Calculated properties

When the reaction Al(N(CH3)2)2F* → Al(N(CH3)2)2* + F* on Al-terminated Ni2Al3(10-11) is calculated with r2SCAN+rVV10//rev-vdW-DF2 (remark: this method puts whole depositions too far uphill), the reaction energy relative to isolated adsorbed species, without coadsorbate interactions is 0.46 eV.

When the reaction Me* + H* → CH4 (ligand's removal by adsorbed hydrogen; following CH4 → Me* + H*) on bare Al(111) (1.10 nm² cell) is calculated with r2SCAN+rVV10 (remark: not checked against measurements), the energy of reaction to the separated products is -0.73 eV, the ΔE_rxn (adsorbed products, before desorption) is -0.83 eV and the energy needed to release the adsorbed product into the gas phase is 0.10 eV.

When ligand loss from adsorbed Al(CH3CH(CH2)CH3)3Br to adsorbed Al(CH3CH(CH2)CH3)2Br plus adsorbed CH3CH(CH2)CH3 on D0₂₃ ZrAl3(110) with Al termination is calculated with optB88-vdW//rev-vdW-DF2 (remark: this method puts whole depositions too far uphill), the reaction energy relative to isolated adsorbed species, without coadsorbate interactions is -0.44 eV.

We ran r2SCAN+rVV10//rev-vdW-DF2 on the reaction Ni(acac)2* + H* → Ni(acac)* + Hacac* on Ni/Si-terminated NiSi(010) (axes b < a < c) (Hacac: acetylacetone (enol), acac: acetylacetonate) (remark: this method puts whole depositions too far uphill) and found that its reaction energy relative to isolated adsorbed species, without coadsorbate interactions is -0.65 eV.

When the ligand transfer F* + BCl3 → Cl* + BFCl2, which hands Cl to a top Sc atom (originally bonded to 5 F; already with 1 Cl in place of as many F) on ScF3(100) at its fivefold site (1.62 nm² cell) is calculated with RPBE//r2SCAN+rVV10 (remark: not checked against measurements; other bonds change too; the product has a lower form), the net reaction energy including product desorption, relative to the separated reactants is 0.42 eV and the energy of the desorbed gaseous product relative to its adsorbed state is -0.45 eV.

We ran optB88-vdW//rev-vdW-DF2 on SiH2Cl2* ⟶ SiHCl2* + H* on a 15.8 nm⁻² Si-precovered, Si-terminated PtSi(011) surface (b < a < c) (A = 1.58 nm²) (remark: not checked against measurements; the surface itself rearranges; the layer rearranges into a higher form than its reference, and a lower one may exist; the layer rearranges into a lower form than its reference; an adsorbed state may be short-lived; the search may have missed a lower arrangement of the layer) and found that its reaction energy relative to isolated adsorbed species, without coadsorbate interactions is -1.26 eV.

When cyclo[CH(CH3)CH2N(CH3)2SiHO]* → cyclo[CH(CH3)CH2N(CH3)2SiO]* + H* on Ni(111) is calculated with rev-vdW-DF2 (remark: not checked against measurements), the reaction energy relative to isolated adsorbed species, without coadsorbate interactions is -0.35 eV.

We ran r2SCAN+rVV10 on the reaction Si-H + HCl → Si-Cl + H2 of one molecule with one Si-H bond in amorphous Si:H at 10 at.% H concentration (cell composition H12Si108) (lowest among the bonds of this kind examined) (remark: this method missed its lab check on reaction energies; a learned potential made the glass; some cells of the glass have a lower form) and found that its reaction energy ΔE (from the isolated molecule and bare glass, byproduct released as gas, negative if favorable) is -0.92 eV.

We ran r2SCAN+rVV10//rev-vdW-DF2 on NH_ads → H_ads + N_ads on Ti5Si3(0001), Si/Ti-terminated (remark: not checked against measurements; run without spin, with rev-vdW-DF2's change with spin added; the program warned about an electronic state; an adsorbed atom has sunk below the surface) and found that its reaction energy relative to isolated adsorbed species, without coadsorbate interactions is -2.84 eV.

We ran optB88-vdW//rev-vdW-DF2 on the reaction HCOOH* → HCOO* + H* on Ru(10-15) precovered with 8.9 CO per nm² (1.35 nm² cell) (remark: not checked against measurements; the layer rearranges into a higher form than its reference, and a lower one may exist; the search may have missed a lower arrangement of the layer) and found that its reaction energy relative to isolated adsorbed species, without coadsorbate interactions is -0.55 eV.

When the reaction Hf-O + NH3 → Hf-NH2 + H-O of one molecule with one Hf-O bond in amorphous La2Hf2O7 (lowest found in a search over such bonds) is calculated with rev-vdW-DF2 on r2SCAN+rVV10 geometries (remark: the same calculation in r2SCAN+rVV10 missed its lab check on reaction energies; a learned potential made the glass; the search is unsure in glasses with a metal; the attacked bond doesn't fully break), the overall reaction energy from the free gas molecule and guest-free glass to the product (negative if downhill) is 0.23 eV.

When the reaction Al(N(CH3)2)2(iPr-amd)* → Al(N(CH3)2)(iPr-amd)* + N(CH3)2* on Al-terminated NiAl(100) (iPr-amd: N,N'-diisopropylacetamidinate) is calculated with RPBE//rev-vdW-DF2 (remark: this method puts whole depositions too far uphill), the reaction energy relative to isolated adsorbed species, without coadsorbate interactions is -0.93 eV.

We ran rev-vdW-DF2 on the reaction (Cp)* → cyclo[CCHCHCHCH]* + H* on Si-terminated MnP-type RhSi(011) (axes b < a < c) precovered with 12.6 Si per nm² (A = 1.58 nm²) (remark: not checked against measurements; the surface itself rearranges; the search may have missed a lower arrangement of the layer) and found that its reaction energy relative to isolated adsorbed species, without coadsorbate interactions is -0.09 eV.

When the reaction WF6 → WF5* + F* (dissociative adsorption) on adsorbate-free α-quartz SiO2(0001) slab capped by siloxane linkages (simulation cell of area 1.44 nm²) is calculated with HSE06-D3(BJ)//r2SCAN+rVV10 (remark: not checked against measurements; another bond may react more easily; may be largely strain), the relative energy of the product (non-interacting reactants taken as zero) is 2.22 eV.

When the etch step *Al + *OH + HBr(g) → *Al-Br + H2O(g) (HBr turning OH into H2O) on alpha-Al2O3(0001) bearing 5.1 terminal OH/nm² and 5.1 bridging OH/nm² (in-plane cell area of 1.37 nm²) is calculated with HSE06-D3(BJ)//r2SCAN+rVV10 (remark: not checked against measurements; other bonds change too), the energy of the separated products relative to the separated reactants is -0.13 eV and the energy of reaction from infinitely separated reactants to surface-bound products prior to desorption is -1.04 eV.

We ran rev-vdW-DF2 on the reaction CO* → C* + O* on Al/Co-terminated CoAl(110) precovered with 6.6 O per nm² (A = 0.91 nm²) (remark: not checked against measurements; the program warned about an electronic state) and found that its reaction energy relative to isolated adsorbed species, without coadsorbate interactions is 0.04 eV.

When the reaction Ge-S + H2 → Ge-H + H-S of one molecule with one Ge-S bond in amorphous-phase GeS2 (lowest among the bonds of this kind examined) is calculated with r2SCAN on r2SCAN+rVV10 geometries (remark: the same calculation in r2SCAN+rVV10 missed its lab check on reaction energies; a learned potential made the glass; the attacked bond doesn't fully break), the overall reaction energy from the free gas molecule and guest-free glass to the product (negative if downhill) is -0.55 eV.

We ran optB88-vdW//rev-vdW-DF2 on the reaction SiF3* → SiF2* + F* on Mo/Si-terminated tetragonal MoSi2(110) (remark: not checked against measurements) and found that its reaction energy relative to isolated adsorbed species, without coadsorbate interactions is 0.65 eV.

When Ta(CH3O)4(NH2)* dissociation to Ta(CH3O)4(NH)* + H* over ε-TaN(10-11) with N termination is calculated with optB88-vdW//rev-vdW-DF2 (remark: this method puts whole depositions too far uphill; a bond is so stretched that an adsorbate may be little more than its pieces), the reaction energy relative to isolated adsorbed species, without coadsorbate interactions is -1.03 eV.

We ran r2SCAN+rVV10//rev-vdW-DF2 on the surface reaction CCHCHCHCC_ads → CCCHCHCC_ads + H_ads on single-crystal Ir(100) (remark: not checked against measurements) and found that its reaction energy relative to isolated adsorbed species, without coadsorbate interactions is -0.48 eV.

We ran HSE06-D3(BJ)//r2SCAN+rVV10 on the reaction O-Hf(NMe2)3* + H2O → O-Hf(NMe2)2(OH)* + HNMe2 (co-reactant's ligand exchange; following O-H* + Hf(NMe2)4 → O-Hf(NMe2)3* + HNMe2; the grafted Hf is bonded to one O and one OH of the surface) on amorphous Ta2O5 with an areal OH density of 4.7 groups/nm² (surface supercell of 1.27 nm²) (remark: not checked against measurements; one patch of a glass that a learned potential made; other bonds change too; the starting surface has a lower form) and found that its overall reaction energy, from separated reactants to separated products is -1.21 eV, its E_rxn with the gaseous product still adsorbed, relative to the separated reactants is -1.65 eV and its energy needed to release the adsorbed product into the gas phase is 0.45 eV.

When the etch step (*N)2(*NH)SiF + HF(g) + NH3(g) → (*N)2SiF2···*NH2 + NH3(g) (HF adding across the Si-N back bond (to *NH), with NH3 as the proton's relay) on beta-Si3N4 (0001) surface bearing 6.0 OH and 6.0 NH per nm² (cell area 1.50 nm²) is calculated with RPBE//r2SCAN+rVV10 (remark: not checked against measurements; the surface is metastable, as it has a lower form), the net reaction energy including product desorption, relative to the separated reactants is 0.81 eV, the energy change from the separated reactants to the products as adsorbed, desorption not included is 0.26 eV and the energy of the desorbed gaseous product relative to its adsorbed state is 0.55 eV.

When the formation of SiI2N(C(CH3)(NCH(CH3)2))(CH(CH3)2)* and I* from SiI3N(C(CH3)(NCH(CH3)2))(CH(CH3)2)* on the CoSi2(110) surface terminated by Co and Si atoms is calculated with rev-vdW-DF2 (remark: not checked against measurements; a lower, chelated state may have been missed), the reaction energy relative to isolated adsorbed species, without coadsorbate interactions is -2.02 eV.

We ran rev-vdW-DF2 on the reaction SiCl2SiCl3* → SiCl3* + SiCl2* on Si-terminated Mo5Si3(110) (remark: not checked against measurements) and found that its reaction energy relative to isolated adsorbed species, without coadsorbate interactions is -0.55 eV.

When AlH(CH3)2_ads → AlH(CH3)_ads + CH3_ads on CuAl2(001) (θ phase, Al termination, 6.8 preadsorbed I/nm²) (A = 1.46 nm²) is calculated with rev-vdW-DF2 (remark: this method puts whole depositions too far uphill; the surface itself rearranges; an adsorbed state may be short-lived), the reaction energy relative to isolated adsorbed species, without coadsorbate interactions is 0.02 eV.

We ran r2SCAN+rVV10 on the reaction La-O + NH3 → La-NH2 + H-O of one molecule with one La-O bond in amorphous-phase La2Si2O7 (one bond selected for low ETS, r = 2.36 Å, CN(attacked La) = 7 O, CN(leaving O) = 3 La, θ(La–O–La) = 109° and 110° relative to the bond) (remark: this method missed its lab check on reaction energies; a learned potential made the glass; other bonds change too; the search is unsure in glasses with a metal; the attacked bond doesn't fully break) and found that its overall reaction energy from the free gas molecule and guest-free glass to the product (negative if downhill) is -0.49 eV.

We ran r2SCAN+rVV10//rev-vdW-DF2 on COH* → OH* + C* on Hf/N-terminated HfN(100) (remark: not checked against measurements) and found that its reaction energy relative to isolated adsorbed species, without coadsorbate interactions is -2.04 eV.

When HCl* dissociation to Cl* + H* on Cl-precovered (5.2 nm⁻²) Si-terminated NiSi2(111) (A = 1.15 nm²) is calculated with RPBE//rev-vdW-DF2 (remark: not checked against measurements), the reaction energy relative to isolated adsorbed species, without coadsorbate interactions is -0.85 eV.

We ran r2SCAN+rVV10//rev-vdW-DF2 on the reaction Si3H8* → SiH3SiH2SiH2* + H* on Co/Si-terminated CoSi(100) precovered with 1.9 (Cp) per nm² (A = 1.56 nm²) (remark: not checked against measurements; an adsorbate has partly split; an adsorbed state may be short-lived; it may split as it lands; the slab's lower magnetic state isn't used) and found that its reaction energy relative to isolated adsorbed species, without coadsorbate interactions is -0.58 eV.

We ran r2SCAN on r2SCAN+rVV10 geometries on the reaction Si-C + CH3OH → Si-OCH3 + H-C of one molecule with one Si-C bond in amorphous SiBCN with 8% H (modelled as Si28B24N54C8H10) (at one 1.82 Å bond picked for a low transition state, with the attacked Si bonded to 3 N and 1 C, and the leaving C to 1 B and 2 Si at angles of 106° and 133° to the bond) (remark: the same calculation in r2SCAN+rVV10 missed its lab check on reaction energies; the glass is a bond-switching model; other bonds change too; this glass's gap and easiest reactions may be those of defects; the attacked bond doesn't fully break; counted from a lower form of the glass) and found that its overall reaction energy from the free gas molecule and guest-free glass to the product (negative if downhill) is -0.54 eV.

We ran RPBE//rev-vdW-DF2 on the reaction Rh(hfac)(CO)2* + O* → Rh(hfac)(CO)* + CO2* on Rh(100) (hfac: hexafluoroacetylacetonate) (remark: this method puts whole depositions too far uphill) and found that its reaction energy relative to isolated adsorbed species, without coadsorbate interactions is 0.56 eV.

We ran optB88-vdW//rev-vdW-DF2 on the reaction TiCpCl3* + SiCl3* → TiCpCl2* + SiCl4* on Si-terminated C49-TiSi2(021) (axes a < c < b) (remark: this method puts whole depositions too far uphill; an adsorbed state has a lower form, perhaps behind a barrier; the surface itself rearranges) and found that its reaction energy relative to isolated adsorbed species, without coadsorbate interactions is -0.73 eV.